Calculated properties

1. single W atom on freestanding pristine monolayer PtSe2 in the 1T phase: HSE06+rVV10 on r²SCAN+rVV10 geometries (remark: not checked against measurements) Eb for penetration through the sheet, from the landing site 0.65 eV, through-plane migration barrier across the sheet from the deepest site 0.91 eV